DFT results

vdW-DF-C09 run on BaSrIrNiO6 [F-43m] finished: formation energy = -1.97 eV per atom
rev-vdW-DF2 run on CdGeN2 (cadmium germanium nitride) [I-4m2, #119] finished: formation energy = 0.75 eV per atom
GGA-PBEsol run on V2WGe2Si4 [C222] finished: formation energy = -0.39 eV per atom
mBEEF run on Cs2Mg2PAs [P4mm, #99] finished: formation energy = -0.75 eV per atom
vdW-DF2 run on KTaAs2 [I-42d, #122] finished: formation energy = -0.36 eV per atom
PET-OMAD-S (machine-learned potential) run on Zn3Mg3Se5Te [P3m1, #156] finished: formation energy = -0.84 eV per atom
DFT-LDA run on In4AlAs2Sb3 [Imm2, #44] finished: formation energy = -0.16 eV per atom
HSE run on Hf2Mn3Fe [R-3m] (remark: doubtful) finished: formation energy = 0.05 eV per atom
r2SCAN+D3(BJ) run on HfZrSe10 [Amm2, #38] finished: formation energy = -0.77 eV per atom
r2SCAN+rVV10 run on CaLaPtCu [Amm2, #38] finished: formation energy = -0.65 eV per atom
GGA-PBEsol run on Mg3ZnSe4 [Cm, #8] finished: formation energy = -1.07 eV per atom
PET-OMAD-S (machine-learned potential) run on InGa5As6 [P31m, #157] finished: formation energy = -0.28 eV per atom
GGA-PBEsol run on Li2InAlTe4 [I-4, #82] finished: formation energy = -0.62 eV per atom
DFT-LDA run on In3PAsSb [Cm] (remark: doubtful: it includes the strain energy of another functional's geometry) finished: formation energy = -0.14 eV per atom
GGA-PBEsol run on ZrCoGe2Si2 [R3m, #160] finished: formation energy = -0.44 eV per atom
rSCAN run on Mg3CdTeS3 [R3m, #160] finished: formation energy = -1.29 eV per atom
r²SCAN run on LaSc4 [I4/mmm, #139] finished: formation energy = 0.08 eV per atom
GGA-PBEsol run on Ni5Ge [C2/m, #12] finished: formation energy = -0.19 eV per atom
PET-OMAD-S (machine-learned potential) run on BaAl2Te4 [P4/nbm, #125] finished: formation energy = -0.86 eV per atom
DFT-LDA run on LaNi [R-3m, #166] (remark: doubtful: it includes the strain energy of another functional's geometry) finished: formation energy = -0.20 eV per atom; vs experimental value: LaNi (CrB type, Cmcm): formation enthalpy -49.6 kJ/mol
HSE run on Rb2VMnF6 [Fm-3m, #225] finished: formation energy = -3.04 eV per atom
vdW-DF-cx run on TiRuNiAl [P4mm, #99] finished: formation energy = -0.67 eV per atom
GGA-PBEsol run on ScInZnSe3 [Cmcm, #63] finished: formation energy = -0.98 eV per atom
HSE run on SrAu2Si2 [I4/mmm, #139] finished: formation energy = -0.48 eV per atom
DFT-LDA run on B7P2As3Sb2 [R3m] (remark: doubtful: it includes the strain energy of another functional's geometry) finished: formation energy = 0.06 eV per atom
PET-OMat-S (machine-learned potential) run on ZrPt8 [I4/mmm, #139] finished: formation energy = -0.52 eV per atom
HSE run on Sc3Cu2Zn [P4/mmm, #123] finished: formation energy = -0.32 eV per atom
PBEsol+D3 run on In6Te3Se2S [P1] (remark: doubtful: it includes the strain energy of another functional's geometry) finished: formation energy = -0.42 eV per atom
PET-OMAD-S+D3(BJ) (machine-learned potential) run on Rb3K2AgSb2 [R-3m, #166] finished: formation energy = -0.41 eV per atom
SevenNet-0+D3(BJ) (machine-learned potential) run on SbTaO4 [Cmc2_1, #36] finished: formation energy = -2.27 eV per atom
MACE-MPA-0 (machine-learned potential) run on Mg2YAu2 [I4/mmm, #139] finished: formation energy = -0.62 eV per atom
r2SCAN+rVV10 run on Zr2GeSiO8 [C2/m, #12] finished: formation energy = -2.93 eV per atom